{"formula": "polar orthorhombic (Pca21) HfO2 with Y on 6.25% of the cation sites and P on 6.25% of the cation sites", "case": "stress-free, one quasi-random Hf28Y2P2O64 cell, uniform polarization reversal through the tetragonal structure", "xc": "DFT-r2SCAN", "remark": "not checked against measurements; the tetragonal structure is distorted", "barrier height for polarization switching [meV per formula unit]": 26.9, "ΔE(reversed − initial), same dopant site occupancy [meV per formula unit]": -26.6, "half the switched polarization along c [μC cm⁻²]": 35.9}
{"formula": "Li/P co-substituted wurtzite AlN with cation-site fractions of 12.5% Li and 12.5% P", "case": "fully relaxed, one Al₃₆Li₆P₆N₄₈ SQS, lowest unconstrained polarization switching pathway found for 48 f.u.", "xc": "DFT-PBEsol", "remark": "not checked against measurements", "barrier height for polarization switching [meV per formula unit]": 45.7}